{"compound": "uncoated rutile-phase TiO₂(110)", "system": "ordered monolayer of the carboxylic acid C11H5F17O2 (R-COOH → RCOO* + H*, R = 1H,1H,2H,2H-perfluorodecyl, H* on a surface anion)", "method": "optB88-vdW on rev-vdW-DF2 geometries", "remark": "not checked against measurements; sensitive to the slab's thickness; a small difference, which magnifies errors", "energy change per molecule added on taking the packing density from 2.09 to 2.61 per nm² (negative if energy is released) [eV]": -3.1}